We ran rev-vdW-DF2//r2SCAN+rVV10 on the reaction H* + H* → H2(g) (recombinative desorption) at neighbouring atoms of two dimers in one row (Ge-H and Ge-H) on otherwise clean Ge(001)-2×1 with one C atom as the first atom's dimer partner (in-plane supercell area 2.56 nm²) (remark: r2SCAN+rVV10 missed its lab check on barriers; a spin crossing wasn't calculated; a structure isn't fully relaxed; its electronic state is in doubt) and found that its Ea,rev (from adsorbed products) is 0.39 eV.
When a Si dangling bond backed by two C and one N near the nitrided SiO2/4H-SiC(11-20) interface (0.6 Å into the 4H-SiC from interface 2, total charge 0, reaction: Si• + H2 → Si-H + H) is calculated with RPBE (remark: one path at one site in one model; the end was held apart, and is no minimum; a doubtful saddle; no saddle lies above both ends; the same calculation in HSE06 missed its lab check), the reverse barrier is 0.00 eV.